Within r²SCAN ΔSCF on HSE06 geometries, an O atom (bonded to 2 Si at 1.62 to 1.66 Å with an angle of 132°; 3.5 Å from the defect's centre; 1.2 Å into the amorphous SiO2 from the interface) at a Si dangling bond (backed by three Si, a model of the Pb1 centre) (charge -1; 0.5 Å into the Si from the interface) in a stack of (001)Si/SiO<sub>2</sub> structure (model no. 4) (remark: atoms' shifts narrowly missed their lab check; one small model of the interface) is found to have a core-level O 1s binding-energy shift (relative to the same atom without the defect) of -0.68 eV.
Within r2SCAN, the CsCl-type RhAl Σ17 (530)[001] STGB is found to have a radius of the largest interstitial hole, to the nearest nucleus of 2.18 Å.